First-principles data

Within PBEsol, a (11-20) slab of Co3Zn intermetallic in P-6m2, #187 (3.8 Å thick film) is found to have a net magnetization of 1.2 μB per atom.

The (001) surface of Hf3CoGe2 in Pnma (5.1 Å film) was studied in HSE06, where its density of electronic states g(E) within roughly 0.2 eV on either side of the Fermi level equals 0.557 states/eV per atom.

Within HSE06, a (100) slab of vanadium selenide (V2Se3) in P-1, #2 (12.3 Å thick film) (remark: not the ground state) is found to have a largest local spin magnetic moment μ_spin of 2.087 μ_B.

A (110) slab of Mn4FeNi5 intermetallic in C2/m, #12 (7.7 Å thick film) was studied in HSEsol (remark: doubtful: it includes the strain energy of another functional's geometry), where its surface formation energy equals 2.1 J/m².

The (110) surface of Heusler NbCo2Al in Fm-3m (8.3 Å film) was studied in PBEsol, where its average nearest-neighbour interatomic distance equals 2.456 Å, its slab thickness d between the centres of the outermost atoms equals 6.389 Å and its shortest interatomic distance equals 2.378 Å.

FePd2Cu intermetallic in P4/mmm, #123 was studied in PBEsol, where its density of electronic states g(E) within roughly 0.2 eV on either side of the Fermi level equals 0.697 states/eV per atom, its average Fermi velocity equals 4.255 10⁵ m/s, its spin polarisation of the electronic states near the Fermi level equals -51.09 %, its Hill-averaged shear modulus G_H equals 68.52 GPa, its VRH-averaged elastic modulus E equals 183.1 GPa and its elastic constant C11 equals 279.1 GPa.

A (10-10) slab of gold tin antimonide (AuSn2Sb) in R-3m, #166 (7.3 Å thick film) was studied in HSE06, where its calculated energy band gap equals 0.0 eV.

Within LDA, a (11-20) slab of SrAl2 intermetallic in P6/mmm, #191 (13.9 Å thick film) is found to have a density of electronic states g(E) within roughly 0.2 eV on either side of the Fermi level of 0.765 states/eV per atom.